Simulation summary

(001) slab in vacuum with 8 cation layers cleaved from bulk θ-Al₂O₃ (space group C2/m), pristine surface, indexed using lattice parameters 11.8, 2.9 and 5.6 Å by r2SCAN+rVV10 (remark: not checked against measurements) => surface stress component parallel to the 2.90 Å lattice vector (positive = tensile) -1.38 N/m, diagonal component of the surface stress tensor perpendicular to the 2.90 Å lattice vector (tension taken as positive) 3.32 N/m, shear surface stress along the 2.90 Å cell edge (absolute value) 0.00 N/m